[r²SCAN] MnNp2N3 (No. 71): closest Mn–N contact distance = 1.89 Å, closest Np–N contact distance = 2.31 Å
[r2SCAN+rVV10 shifted to the HSE06 gap] TlPrIn2I6 (R3): refractive index for 589 nm light polarised normal to the c axis = 2.46, refractive index along the c axis at 589 nm = 2.34